crystal & symmetry & theory & remark & electron band mass [m₀] \\
\hline
BaSr2CoSi2O8 & P-3m1 & r2SCAN+rVV10 & doubtful & 2.63 \\
Pb$_{2}$BiNbO$_{6}$ & C2/m & DFT-PBEsol & - & 0.44 \\
LuZn$_{3}$InO$_{6}$ & R3m & DFT-PBEsol & - & 0.19 \\
Sr$_{4}$ZnCdP$_{2}$As$_{2}$ & Pm & TASK & doubtful & 0.64 \\
Na2InPS4 & I-42m & SG4 & doubtful & 0.55 \\
Cu$_{2}$ZnGeTe$_{2}$Se$_{2}$ & P1 & DFT-r2SCAN & doubtful: the gap is so narrow that the bands may be inverted & 0.23 \\
MgCd2SSe2 & Cmc21 & DFT-r2SCAN & - & 0.17 \\
RbK4CuO2S & P4/mmm & MGGAC & - & 1.29 \\
AlScInN3 & P2/m & DFT-PBEsol & doubtful & 0.20 \\
Mo$_{2}$Se$_{3}$Te & P$\bar{6}$m2 & DFT-PBEsol & - & 0.71 \\
SrB$_{2}$SiS$_{6}$ & P1 & DFT-HSE06 & doubtful & 0.48 \\
Al6AsN5 & P31m & rMS-RPBEl & - & 0.27 \\